fluorinated monoclinic HfO2(-111), with 18.3 F per nm², reaction Hf* + F* + NH3(g) → Hf(NH2)* + HF(g) at a top Hf atom (originally bonded to 6 F; already out on the surface, 6.3 Å from its lattice site), in a rebuilt form of the surface, 1.31 nm² cell / RPBE//r²SCAN+rVV10 (remark: not checked against measurements; the surface has many rebuilt forms, and lower ones may exist; the surface is metastable, as it has a lower form) / ligand-uptake reaction energy 1.01 eV
α-AlF3(01-12) at its sixfold site, reaction Al* + NH3(g) → Al(NH3)* at a top Al atom (originally bonded to 6 F), 1.92 nm² cell / HSE06-D3(BJ)//r²SCAN+rVV10 (remark: not checked against measurements; a state may be metastable) / ligand-uptake reaction energy -1.78 eV
(100) facet of HfF4, reaction Hf(NH2)* + F* + NH3(g) → Hf(NH2)2* + HF(g) at a top Hf atom (originally bonded to 6 F), 1.52 nm² cell / RPBE//r²SCAN+rVV10 (remark: not checked against measurements) / ligand-uptake reaction energy 0.95 eV
bare anatase TiO2(101) surface, reaction Ti(acnac)* + Hacnac(g) → Ti(acnac)2* + H* (on O) (acnac = 4-iminopent-2-en-2-olate) at a top Ti atom (originally bonded to 5 O), 1.55 nm² cell / ωB97M-V//r²SCAN+rVV10 (remark: not checked against measurements; a state may be metastable; crowded by its periodic images; the last uptake includes an O atom's return to its site) / ligand-uptake reaction energy -0.43 eV